Computed values

crystal, space group, system, theory, remark, "equilibrium activation energy for diffusion by the Sc vacancy mechanism, relative to its most stable site (Sc-rich limit) [eV]", "Al-rich equilibrium activation enthalpy of diffusion via V_Sc, with its most stable site as the zero of energy [eV]"
ScAl, Pm-3m, "dissolved Pt, rich limits set by the pure elements or spontaneous vacancies, ignoring other compounds", RPBE on r2SCAN geometries, the same calculation in r2SCAN missed its lab check; may not be converged with the cell's size; this route is in doubt, 3.26, 1.01